r2SCAN+rVV10 with HSE06 band edges gives Hg on Te's site in HgTe (P3221) a charge-state transition level (2-/0) referenced to the VBM of 0.76 eV and a charge-state transition level (2-/0) under the CBM of 0.20 eV.
DFT (r2SCAN) gives the yavapaiite-type SrGe(PO4)2 (100) surface (C2/m, No. 12) (O termination above O and P, from the bulk band edges) an electron affinity (EA) of 4.28 eV.
DFT (r2SCAN) predicts that the (201) surface of Sc3S4 (C2/m) (ending in S over Sc) has a mean in-plane tensile surface stress of 1.3 N/m.
r2SCAN with HSE06 band edges predicts that a substitutional carbon impurity at the oxygen site (CO) in perovskite SrBiO3 (4e site (0.23, 0.69, 0.45), in equilibrium with the decomposition products of the host) has an E_form at the VBM (q = +2) of 6.50 eV.
r2SCAN with HSE06 band edges gives a substitutional antimony impurity at the silicon site (SbSi) in beta-moly disilicide (P6_222, No. 180) (Δμ at the growth limit of lowest defect ΔH_f) an E_form (E_F at midgap) of 2.51 eV.
hybrid DFT (HSE06) predicts that the germanium-vacancy pair (GeY–VO) in cubic yttrium sesquioxide (remark: some electrons of Ge_Y(-2) may be the host's own) has a binding energy E_b (energy released on pairing) for Ge(Y)^{2-} + Vac(O)^{0} ⇌ (Ge(Y)–Vac(O))^{2-} of 1.64 eV.
DFT (r2SCAN) gives the β-strontium carbodiimide (11-20) surface (SrCN2 termination above SrCN2, from the bulk band edges) an IP of 4.39 eV.
hybrid DFT (HSE06) predicts that the carbon-calcium pair (CAl–CaAl) in alpha-aluminum(III) oxide (R-3c, No. 167) (remark: the host may rearrange around C_Al–Ca_Al(+2)) has a binding energy E_b (energy released on pairing) for C(Al)^{+} + Ca(Al)^{+} ⇌ (C(Al)–Ca(Al))^{2+} of 1.19 eV.
r2SCAN+rVV10 gives Cs3OF (P2_1/m, No. 11) a calculated min. direct gap of 1.95 eV.
RPA+ on r2SCAN's orbitals gives chromium hopping between interstitial positions in 4H-carborundum (charge state 0) (remark: At the highest saddle the closed shell isn't the lowest electronic state; If the spin changes on the way, to 2 unpaired electrons, the barrier in r2SCAN in the smaller cell could be as low as 3.01 eV; If the spin changes on the way, to 4 unpaired electrons, the barrier in r2SCAN could be as low as 2.60 eV; If the spin changes on the way, to 4 unpaired electrons, the barrier in HSE06 could be as low as 2.50 eV; this method missed its lab check) a migration energy barrier E_m within the (0 0 1) plane of 3.36 eV.
r2SCAN+rVV10 with HSE06 band edges gives a lanthanum-on-potassium antisite defect (LaK) in KLaTe2 (R-3m, No. 166) (Δμ at the growth limit of lowest defect ΔH_f) (remark: further charges may be stable) an E_form at the VBM (q = +2) of -3.12 eV.
r2SCAN+rVV10 gives the (101) surface of Ag3CuIn4Te8 (P-4) (ending in Ag over Ag and 2 Te, from the bulk band edges) an electron affinity (EA) of 4.55 eV.
r2SCAN with HSE06 band edges gives Nb on W's site in scheelite-type BaWO4 (I41/a) an emission bandwidth at 300 K for electron capture by a center of charge 0 of 0.63 eV.
r2SCAN+rVV10 with HSE06 band edges gives a magnesium-on-indium antisite defect (MgIn) in Mg2In2Se5 (P-3m1, No. 164) (Δμ at the growth limit of lowest defect ΔH_f) an E_form (E_F at midgap) of 0.34 eV.
r2SCAN with HSE06 band edges predicts that a substitutional carbon impurity at the oxygen site (CO) in Li2Mg2(SO4)3 (Pbcn, No. 60) (Wyckoff 8d, x = 0.18, y = 0.17, z = 0.74) (remark: further charges may be stable) has a charge-state transition level (0/+) referenced to the VBM of 3.56 eV, a charge-state transition level (0/+) under the CBM of 4.20 eV, a charge-state transition level (2-/-) referenced to the VBM of 6.06 eV and a charge-state transition level (2-/-) under the CBM of 1.71 eV.
r2SCAN+rVV10 with HSE06 band edges gives a substitutional lithium impurity at the cadmium site (LiCd) in CdAlAsSe (R3m, No. 160) (remark: further charges may be stable) a zero-phonon line for electron capture in charge state 0 of 1.55 eV, a lattice reorganization energy λ (e⁻ capture, initial q = 0) of 0.55 eV, a mean phonon energy ħω for electron capture at q = 0 of 29 meV, a lower limit on the Huang–Rhys factor for electron capture by a center of charge 0 of 19.1, a classical electron capture barrier for charge state 0 of 0.44 eV and a PL peak position for radiative electron capture by the 0 charge state of 0.99 eV.
DFT (r2SCAN) gives the Cu2ScO4 (211) surface (I4_1/a, No. 88) (Cu termination above O, from the bulk band edges) an electron affinity (EA) of 4.71 eV.
DFT (r2SCAN) gives the (111) surface of half-Heusler YNiBi (F-43m) (ending in Bi over Ni) a workfunction of 4.82 eV.
DD-RSH-CAM gives the yttrium self-interstitial (Y(i)) in monoclinic Y4Al2O9 (remark: further charges may be stable) a charge-state transition level (-/0) referenced to the VBM of 6.77 eV, a charge-state transition level (-/0) under the CBM of 0.98 eV, a charge-state transition level (3-/-) referenced to the VBM of 7.32 eV and a charge-state transition level (3-/-) under the CBM of 0.43 eV.
DFT (r2SCAN) gives CuTa2(P2O7)3 (P2_1/c, No. 14) a Cu magnetic moment of 0.78 μB.
r2SCAN+U predicts that the (001) surface of Ti3O5 (C2/m) (ending in O over Ti) has a local moment on the titanium atoms nearest the surface of 0.61 μB.
DFT (r2SCAN) gives the BaAl4O7 (100) surface (Pmn2_1, No. 31) (Al termination above 2 O and, on the other side, BaO termination above Al) a mean specific surface energy of 1.38 J/m2, an energy of occupied surface states above the valence band maximum of 0.95 eV, an energy separation of unfilled surface states below the conduction-band bottom of 0.32 eV and an average tensile surface stress (τ_11 + τ_22)/2 of -0.6 N/m.
r2SCAN+rVV10 with HSE06 band edges gives an arsenic-on-silver antisite defect (AsAg) in Rb2AgAs3Se6 (P2_1/c, No. 14) (remark: further charges may be stable) a zero-phonon line for electron capture in charge state +2 of 1.50 eV, a lattice reorganization energy λ (e⁻ capture, initial q = +2) of 0.53 eV, a mean phonon energy ħω for electron capture at q = +2 of 11 meV, a lower limit on the Huang–Rhys factor for electron capture by a center of charge +2 of 47.3, a classical electron capture barrier for charge state +2 of 0.45 eV and a PL peak position for radiative electron capture by the +2 charge state of 0.97 eV.
r2SCAN with HSE06 band edges gives an arsenic vacancy defect (VAs) in Na3Cd2AsO6 (C2/m, No. 12) (Δμ at the growth limit of lowest defect ΔH_f) an E_form at the VBM (q = +1) of 3.66 eV, an E_form at the VBM (q = 0) of 4.49 eV, an E_form at the VBM (q = -1) of 5.96 eV, an E_form at the VBM (q = -2) of 8.00 eV, an E_form at the VBM (q = -3) of 10.06 eV and an E_form at the VBM (q = -4) of 12.54 eV.
DFT (r2SCAN) gives a random alloy of BaZr0.905Ti0.095O3 (Pm-3m, No. 221) a formation enthalpy of -3.58 eV atom⁻¹.
r2SCAN+rVV10 gives the niobium(IV) selenide (0001) surface (P6_3/mmc, No. 194) (Se termination above Nb) a workfunction of 5.66 eV.
DFT (r2SCAN) gives Sc2Co12P7 (P-6, No. 174) an average volume per atom of 11.3 Å³ per atom.
r2SCAN+rVV10 gives the Al4Sb3As (100) surface (P-43m, No. 215) (a half-occupied layer of Sb termination above 2 Al, from the bulk band edges) an electron affinity (EA) of 4.15 eV.
hybrid DFT (HSE06) predicts that interstitial Cu in hexagonal Li3P (P63/mmc) has a charge-state transition level (0/+) referenced to the VBM of 1.27 eV and a charge-state transition level (0/+) under the CBM of 0.04 eV.
DFT (r2SCAN) gives a dilute Y solute in TaAs (I41md) (remark: it replaces Ta; with a chemical potential of -0.93 eV for the replaced atom) an enthalpy of dissolution of the solute from its elemental form of -1.04 eV.
hybrid DFT (HSE06) predicts that Tb on Mg's site in Mg4P6N12S (I-43m) (remark: 4f levels left out) has a charge-state transition level (0/+) referenced to the VBM of 5.28 eV and a charge-state transition level (0/+) under the CBM of 1.07 eV.
hybrid DFT (HSE06) gives the Zn3WN4 (001) surface (Pmn2_1, No. 31) (N termination above Zn3W, from the bulk band edges) an electron affinity (EA) of 4.40 eV.